First-principles data

With TASK, we obtain for interstitial C near the interface of nitrided SiO2 on the polar faces of 4H-SiC (5.5 Å into the amorphous SiO2 from interface 1, the Si face, (0001), of 4H-SiC against nitrided SiO2, bonded to 1 O + 1 Si at charge +2, bonded to 1 O + 2 Si at charge -1) (remark: one site in one model; includes a wider rearrangement of the stack; the defect moves or rebonds away from this site; the same calculation in HSE06 missed its lab check) a Hubbard U of the defect level, U_eff, with q = 0 as the middle charge state of 3.41 eV. Calculations on an N vacancy near the interface of a SiO2 layer on the polar faces of GaN (depth 3.2 Å in GaN, interface 2 = N-polar (000-1) GaN meeting SiO2, 4 Ga nearest neighbours) with HISS (remark: one site in one model; the same calculation in HSE06 missed its lab check) yield a Hubbard U of the defect level, U_eff, with q = 0 as the middle charge state of -0.13 eV.